Calculated properties

Compound	Symmetry	Case	Theory	Remark	Surface formation energy [J/m²]
AlSiCN	No. 156	(10-10) facet	r2SCAN+rVV10	may be polar	3.00
Cd2In6Sn2AsP9	No. 3	(2 2 -1) facet	r2SCAN+rVV10	may be polar	0.92
Be2GeSiN4	No. 82	(1 0 0) facet	r2SCAN+rVV10	-	4.03
Na2InAlSn4	No. 9	(1 0 0) facet	r2SCAN+rVV10	-	0.70
CsIn2Sb2	Immm	(015) surface	r2SCAN+rVV10	-	0.36
SnSeS	P-3m1	(10-16) surface	r2SCAN+rVV10	-	0.35
MgGe	No. 123	(1 0 0) facet	r²SCAN	-	0.43
MgBeSiO4	No. 63	(0 1 0) facet	r²SCAN	-	0.84
Si27As4	I-43m	(111) surface	r²SCAN	may be polar	1.52
PtB	No. 194	(11-22) facet	r²SCAN	-	0.79
YAg2Zn2GaTe2O12	No. 142	(1 0 1) facet	r²SCAN	may be polar	1.08
CoFe2TeSe2	Pmmn	(001) surface	r²SCAN	-	0.05
KCu2Se2	No. 139	(1 0 5) facet	r2SCAN+rVV10	-	0.46
Co8Pt	No. 139	(2 1 1) facet	r²SCAN	-	2.47
Au3TiTa3O11	No. 167	(11-26) facet	r²SCAN	-	1.04
BeGeN2	No. 26	(1 1 0) facet	r²SCAN	-	2.45
YMg4Cu	No. 65	(1 1 0) facet	r²SCAN	-	0.87
(NO)(BF4)	No. 19	(0 1 1) facet	r2SCAN+rVV10	-	0.28
C49-TiSi2	-	(0 1 0) facet	r²SCAN	-	1.80
PbS2	No. 15	(1 1 2) facet	r2SCAN+rVV10	-	0.41
ScFeCo2	No. 225	(3 3 1) facet	r²SCAN	-	2.14
Mn2Fe2PS3	No. 38	(0 1 3) facet	r²SCAN	-	0.67
Mg2Ti3Rh2AuIn3	No. 119	(1 1 4) facet	r²SCAN	may be polar	1.38
AlTaO4	No. 109	(1 0 0) facet	r²SCAN	-	1.06
KLiBa2Ir2O9	No. 194	(10-10) facet	r²SCAN	may be polar	0.89
In3Se2S2	No. 12	(1 0 0) facet	r²SCAN	-	0.16
Ba3Au4Al4	No. 71	(1 1 2) facet	r²SCAN	-	0.71
TbPoF	No. 198	(1 1 1) facet	r²SCAN	-	0.50
InAl3Sb4	P-43m	(210) surface	r2SCAN+rVV10	-	0.83
NbOF	P63mc	(0001) surface	r2SCAN+rVV10	may be polar	0.36
Be3SiAs2Se2	No. 115	(1 1 8) facet	r²SCAN	-	0.77
Cu3GeO4	No. 160	(02-21) facet	r²SCAN	-	0.75